Calculated properties

Ca3SrTa2O9 (space group P63/m)
functional: r²SCAN
mh* (harmonic average over directions): 2.770 m0
maximum zone-centre phonon frequency ω_max of the modelled cell: 814.8 1/cm

RbCuZnSe₂ (space group Cmme)
functional: HISS
mh* (harmonic average over directions): 0.797 m0
polycrystalline shear modulus in the Voigt-Reuss-Hill approximation: 8.62 GPa
aggregate Young's modulus Y (VRH): 22.78 GPa
maximum zone-centre phonon frequency ω_max of the modelled cell: 309.7 1/cm
Poisson's ratio (Hill): 0.322
polycrystalline longitudinal elastic wave velocity vl: 2.649 km/s

YSbO₃ (space group R3m)
functional: mBJ
remark: doubtful
mh* (harmonic average over directions): 2.664 m0

Zn6SnO8 (space group Fm-3m)
functional: optPBE-vdW
mh* (harmonic average over directions): 0.883 m0
polycrystalline shear modulus in the Voigt-Reuss-Hill approximation: 51.78 GPa
aggregate Young's modulus Y (VRH): 137.6 GPa
stiffness matrix element C11: 178.2 GPa
stiffness matrix element C12: 111.9 GPa